{"compound": "trigonal IrAl6Si2", "space_group": "P31m", "system": "substitutional Pt on the Ir site, on 1 of 6 sublattice sites", "method": "DFT-HSE06", "remark": "doubtful", "density of states within about 0.4 eV of the Fermi level [states/eV per atom]": 0.217}